First-principles data

r2SCAN+rVV10 gives the reaction GeH4(g) → GeH3* + H* (dissociative adsorption) at two top atoms that surface each other across a trough (bare Si and bare Si) on H-covered Si(110) surface, apart from the reacting sites (slab model with a 1.25 nm² lateral cell) a new Ge-Si bond length in the product of 2.39 angstrom and a new H-Si bond length in the product of 1.49 angstrom.